strontium oxide SrO (P63/mmc), (11-20) plane strained biaxially by -1% / DFT (r2SCAN) / R at 589 nm: 10.80 % / n at 589 nm: 1.979 / optical constant k at λ = 589 nm: 0.000 / n at 193 nm: 1.827 / optical constant k at λ = 193 nm: 1.030; vs expt.: unstrained SrO (Fm-3m): refractive index 1.871 (at 589 nm)